Calculated properties

Task: estimate the r2SCAN with HSE06 band edges result for the point defect N_O in Sn2OCN2 (Pccn) (host decomposition products as atomic reservoirs) (remark: further charges may be stable).
Answer: formation energy with the Fermi level at midgap 0.46 eV

Q: What does r2SCAN+rVV10 with HSE06 band edges give for the point defect Te_Bi in tetradymite (Bi2Te2S) (in the growth limit that most favours this defect) (remark: further charges may be stable)?
A: The formation energy with the Fermi level at midgap is 0.49 eV.

Task: estimate the r2SCAN with HSE06 band edges result for Zn on In's site in In2O3 (Pbcn) (in the growth that favours it most).
Answer: formation energy with the Fermi level at midgap 1.96 eV

Task: estimate the r2SCAN+rVV10 with HSE06 band edges result for the point defect Al_Ge in MgCu2GeTe4 (I-42m) (in the growth limit that most favours this defect).
Answer: formation energy with the Fermi level at midgap 0.10 eV

Q: What does r2SCAN+rVV10 with HSE06 band edges give for the point defect Sn_S in alpha-SnS (in the growth limit that most favours this defect) (remark: further charges may be stable)?
A: The formation energy with the Fermi level at midgap is 1.52 eV.

Task: estimate the r2SCAN+rVV10 with HSE06 band edges result for the point defect O_i in PdSeO3 (P21/m) (host decomposition products as atomic reservoirs) (remark: further charges may be stable).
Answer: formation energy with the Fermi level at midgap 2.25 eV

Q: What does r2SCAN with HSE06 band edges give for the point defect Mg_Y in h-InYO3 (2a site (0, 0, 0), most favorable growth conditions for the defect)?
A: The formation energy with the Fermi level at midgap is 2.09 eV.

Task: estimate the r2SCAN with HSE06 band edges result for interstitial H in Si2(CN2)N2 (Aea2) (in the growth that favours it most).
Answer: formation energy with the Fermi level at midgap 1.68 eV